With MACE-MPA-0 (machine-learned potential), we obtain for AgZn2InSe4 (Cm) a bulk elastic modulus of 48 GPa.
Calculations on K2BaSi4 (Ima2) with PBE yield a harmonic mean of the directional hole effective masses of 1.065 m_e.